First-principles data

| Compound | Space group | Case | Method | Remark | Result |
|---|---|---|---|---|---|
| zinc-blende AsGa | F4̄3m, no. 216 | silver substitutional on gallium, in its lowest form at each charge | r2SCAN meta-GGA | - | lowest principal value of the elastic dipole (positive if it expands the crystal) (charge -1, Fermi level at the valence band top) -2.1 eV; middle principal value of the elastic dipole (positive if it expands the crystal) (charge -1, Fermi level at the valence band top) 4.8 eV; highest principal value of the elastic dipole (positive if it expands the crystal) (charge -1, Fermi level at the valence band top) 4.8 eV |
| alpha-quartz O₂Si | - | carbon–magnesium complex (C_Si–Mg_Si), in its lowest form at each charge | r2SCAN meta-GGA | depends on the cell's size; not checked against measurements | lowest principal value of the elastic dipole (positive if it expands the crystal) (charge 0) -15.6 eV; middle principal value of the elastic dipole (positive if it expands the crystal) (charge 0) 3.2 eV; highest principal value of the elastic dipole (positive if it expands the crystal) (charge 0) 9.0 eV |
| wurtzite GaN | P63mc | F on N's site next to Mg on Ga's site, in its lowest form at each charge | r2SCAN meta-GGA | not checked against measurements | lowest principal value of the elastic dipole (positive if it expands the crystal) (charge -1, Fermi level at the valence band top) 0.7 eV; middle principal value of the elastic dipole (positive if it expands the crystal) (charge -1, Fermi level at the valence band top) 9.2 eV; highest principal value of the elastic dipole (positive if it expands the crystal) (charge -1, Fermi level at the valence band top) 16.1 eV |
| sapphire (Al₂O₃) | - | carbon–gallium complex (C_Al–Ga_Al), in its lowest form at each charge | DD-r²SCAN | not checked against measurements | lowest principal value of the elastic dipole (positive if it expands the crystal) (charge +1, Fermi level at the valence band top) 0.9 eV; middle principal value of the elastic dipole (positive if it expands the crystal) (charge +1, Fermi level at the valence band top) 1.6 eV; highest principal value of the elastic dipole (positive if it expands the crystal) (charge +1, Fermi level at the valence band top) 20.0 eV |
| wurtzite ZnO | P63mc | Cu on Zn's site next to N on O's site, in its lowest form at each charge | DD-r²SCAN | not checked against measurements | lowest principal value of the elastic dipole (positive if it expands the crystal) (charge 0) -1.2 eV; middle principal value of the elastic dipole (positive if it expands the crystal) (charge 0) 0.8 eV; highest principal value of the elastic dipole (positive if it expands the crystal) (charge 0) 2.6 eV |
| tetragonal HfO₄Si | I4₁/amd, no. 141 | lanthanum–phosphorus complex (La_Hf–P_Si), in its lowest form at each charge | r2SCAN meta-GGA | not checked against measurements | lowest principal value of the elastic dipole (positive if it expands the crystal) (charge 0) 19.6 eV; middle principal value of the elastic dipole (positive if it expands the crystal) (charge 0) 24.4 eV; highest principal value of the elastic dipole (positive if it expands the crystal) (charge 0) 24.7 eV |
| c-Si | - | vacancy–lithium complex (V_Si–Liᵢ), in its lowest form at each charge | DD-r²SCAN | the spin is unsure | lowest principal value of the elastic dipole (positive if it expands the crystal) (charge +1, Fermi level at the valence band top) -2.7 eV; middle principal value of the elastic dipole (positive if it expands the crystal) (charge +1, Fermi level at the valence band top) 7.2 eV; highest principal value of the elastic dipole (positive if it expands the crystal) (charge +1, Fermi level at the valence band top) 7.2 eV |
| monoclinic O₂Zr | - | carbon–germanium complex (C_O–Ge_Zr), in its lowest form at each charge | r2SCAN meta-GGA | not checked against measurements | lowest principal value of the elastic dipole (positive if it expands the crystal) (charge -2, Fermi level at the valence band top) -5.1 eV; middle principal value of the elastic dipole (positive if it expands the crystal) (charge -2, Fermi level at the valence band top) 8.1 eV; highest principal value of the elastic dipole (positive if it expands the crystal) (charge -2, Fermi level at the valence band top) 18.0 eV |